Simulation summary

Crystal  Symmetry  Case  Functional  Remark  Result
Fr₄AuBr₃ (francium gold bromide)  Cmmm, no. 65  neutral missing Br atom (V_Br) (site 2 of 2), 32-atom cell  SCAN+rVV10  -  cell spin magnetic moment 1 μB; maximum local spin moment 0.013 μB
SnZrCl6  R-3  Sb substituting for Sn, 1 in 4  BEEF-vdW  -  cell spin magnetic moment 0.998 μB; maximum local spin moment 0.205 μB
In₂GaAlSb₄ (indium gallium aluminum antimonide)  P4̄m2, no. 115  neutral Sb-on-In antisite defect (Sb_In) (site 3 of 3), 32-atom cell  GGA-PBEsol  doubtful  cell spin magnetic moment 0.124 μB; maximum local spin moment 0.010 μB
MgGeNb2O8  Cm  Ti substituting for Nb (site 2 of 2), 1 in 8  r²SCAN+D3(BJ)-ATM  doubtful  cell spin magnetic moment 1 μB
ilmenite CdSnO3  R-3  V substituting for Sn, 1 in 8  r2SCAN meta-GGA  -  cell spin magnetic moment 0.998 μB; maximum local spin moment 0.842 μB
Cs2H2SSe  P1  neutral H vacancy (next to 1 S), 36-atom cell  r2SCAN meta-GGA  -  cell spin magnetic moment 1 μB
Ca₃MnNiO₆ (calcium manganese nickel oxide)  R3̄c, no. 167  neutral native O interstitial (Oᵢ), 44-atom cell  r²SCAN+rVV10  not the ground state  cell spin magnetic moment 20 μB; maximum local spin moment 2.555 μB
Re₂K₄OCl₁₀  Fmmm, no. 69  Tc replacing Re (Tc_Re), 1 in 4  r2SCAN meta-GGA  not the ground state; doubtful: the cells may be in different spin or electronic states, so their differences needn't come from the stated change  cell spin magnetic moment 2 μB; maximum local spin moment 1.556 μB
InGaZnO4  R3m  Cr substituting for In, 1 in 4  r2SCAN meta-GGA  -  cell spin magnetic moment 3 μB; maximum local spin moment 2.653 μB
LiNbO₂ (lithium niobium oxide)  P6₃/mmc, no. 194  Pd replacing Nb (Pd_Nb), 1 in 8  GGA-PBEsol  doubtful  cell spin magnetic moment 0.231 μB; maximum local spin moment 0.027 μB
VHf₂S₄Te₂  -  Cl replacing S (Cl_S) (next to 1 Hf and 2 V) in a sheet, 1 in 12  GGA-PBEsol  doubtful  cell spin magnetic moment 5.329 μB
ScCrS₃ (scandium chromium sulfide)  R3̄, no. 148  Lu replacing Sc (Lu_Sc), 1 in 6  GGA-PBEsol  -  cell spin magnetic moment 18 μB; maximum local spin moment 2.694 μB
LiYB4H16  P-42m  neutral H vacancy (site 2 of 3), 44-atom cell  r2SCAN meta-GGA  -  cell spin magnetic moment 1 μB; maximum local spin moment 0.122 μB
SrRh₂O₆ (strontium rhodium oxide)  P3̄1m, no. 162  neutral native Sr interstitial (Srᵢ), 27-atom cell  HISS  -  cell spin magnetic moment 10 μB; maximum local spin moment 0.998 μB
VSe (vanadium selenide)  Cmcm, no. 63  Fe replacing vanadium (Fe_V), 1 in 16  GGA-PBEsol  -  cell spin magnetic moment 0.948 μB; maximum local spin moment 2.786 μB
As₂Se₅  Fdd2, no. 43  Sb replacing Se (Sb_Se) (next to 1 As and 1 Se), 1 in 20  GGA-PBEsol  doubtful  cell spin magnetic moment 1 μB; maximum local spin moment 0.275 μB
AlPSiS  -  neutral Si-on-Al antisite in a sheet, 48-atom cell  r2SCAN meta-GGA  doubtful  cell spin magnetic moment 0.489 μB; maximum local spin moment 0.020 μB
Mo₂SSeTe₂  P1, no. 1  P replacing Se (P_Se), 1 in 6  r²SCANh  doubtful: the k-mesh, or the interpolation on it, may be too coarse  cell spin magnetic moment 0.000 μB; maximum local spin moment 0.000 μB
TeO₃  R3̄c, no. 167  Y replacing Te (Y_Te), 1 in 8  r²SCAN-L  -  cell spin magnetic moment 3 μB; maximum local spin moment 0.255 μB
ordered Cd₀.₅Hg₀.₅S  P3m1, no. 156  Bi replacing S (Bi_S) (next to 4 Cd), 1 in 16  r²SCAN+D3(BJ)-ATM  doubtful: the moment doesn't fit the electron count, so bands are partly filled on this k-mesh  cell spin magnetic moment 0.693 μB; maximum local spin moment 0.220 μB
ordered Mg₀.₅Zn₀.₅O  P6₃mc, no. 186  neutral missing Mg atom (V_Mg), 32-atom cell  SCAN  -  cell spin magnetic moment 2 μB; maximum local spin moment 0.473 μB
Cu₃PSe₄  Pmn2₁, no. 31  Mn replacing Cu (Mn_Cu) (site 2 of 2), 1 in 12  r2SCAN meta-GGA  -  cell spin magnetic moment 4.001 μB; maximum local spin moment 4.146 μB
stannite SnZnCu₂Se₄  -  Zr replacing Cu (Zr_Cu), 1 in 10  GGA-PBEsol  doubtful  cell spin magnetic moment 0.483 μB; maximum local spin moment 0.099 μB
CuSiO₃  Pmma, no. 51  Te replacing Cu (Te_Cu), 1 in 8  optB86b-vdW+U  not the ground state  cell spin magnetic moment 5 μB; maximum local spin moment 0.762 μB